LAK on r²SCAN geometries run on amorphous InGaZnO4 of low density (5.53 g/cm³), In atom (bonded to 5 O; 2.86 Å from the defect) at an O vacancy holding two H (charge +2; as one H on metal and a hydroxyl; the missing O was bonded to 2 In, 1 Ga and 1 Zn; nearest metals Ga at 1.7 Å, Zn at 2.0 Å, In at 2.6 Å, In at 2.9 Å and Ga at 3.1 Å) (remark: such values missed their lab check, which had only other elements; a learned potential made the glass) finished: ¹¹⁵In NQCC (C_Q) = 206 MHz
PBEsol on r²SCAN+rVV10 geometries run on vacuum-separated HfO2 (101) slab containing 6 cation planes and constructed from the tetragonal structure (space group P42/nmc), indexed with a = 3.6 Å, b = 3.6 Å, c = 5.2 Å, no adsorbates, In-doped in the second cation layer, 2 In on Hf sites and 1 O vacancy per 45 Å² cell (remark: not checked against measurements; the doped film is only metastable) finished: solution energy (taking up bixbyite In2O3 and giving off monoclinic HfO2) = 0.152 eV per In, dopant-induced shift in the vacuum-level step ΔE_vac (dopant side minus far side) = -0.85 eV
CCSD(T)//ωB97X-D3(BJ) run on gaseous Al(OEt), name: ethoxoaluminium (remark: not checked against measurements) finished: ionization energy without geometry relaxation = 8.78 eV, adiabatic ionisation potential (AIP) = 8.65 eV
rev-vdW-DF2 run on hydroxylated alpha-Al2O3 (0001) carrying 15.3 × 10¹⁴ bridging OH/cm², band of the symmetric Mo-F stretch of F bonded to Mo (mixed with the bend of OH bonded to two Al; one mode per cell) at the reacting site after the step O-MoF5* + H2O → O-MoF4(OH)* + HF (earlier: MoF6 binds at O-H and loses F as HF), cell covering 1.4 square nanometres (remark: the product may have lower forms) finished: avg. bond length (stretching bonds) = 1.907 Å
RPBE on r²SCAN+rVV10 geometries run on single Ag atom on unsupported 1H-phase MoSe2 monolayer with one Mo atom removed (remark: the same calculation in r2SCAN+rVV10 missed its lab check) finished: binding energy at the most stable site, relative to the free atom (positive = bound) = 2.12 eV, energy relative to an adatom on the pristine sheet at its deepest site = -1.96 eV
HSE06 at r²SCAN's lattice run on β-silicon nitride, Hf–B complex (Hf_Si–B_Si), charge -1, C1 but nearly Cs symmetry, local vibrational mode: the 3rd highest of 3, in a phonon gap (remark: its lab check passed, but had no case like this; may lie within the host's longitudinal optical band) finished: harmonic wavenumber = 776 1/cm
PBEsol run on vanadium trialuminide [I4/mmm], randomly located aluminum vacancy defects (V_Al), D022 structure, 6.2 per 100 lattice sites, or 8% of the Al sites, begun with parallel moments (remark: a cell changed shape, which a film might not allow) finished: electronic density of states at the Fermi energy, N(E_F) = 0.62 states/(eV atom)
rev-vdW-DF2 run on CH2CHCH on the (111) surface of rhodium precovered with 9.9 oxygen atoms per nm², 1.01 nm² of surface per periodic cell (remark: the layer rearranges into a higher form than its reference, and a lower one may exist; the search may have missed a lower arrangement of the layer) finished: smallest bond length between C of the adsorbate and Rh of the surface = 2.03 Å, length of the longest C-H bond within the adsorbed species = 1.10 Å, longest C-C bond length in the adsorbate = 1.45 Å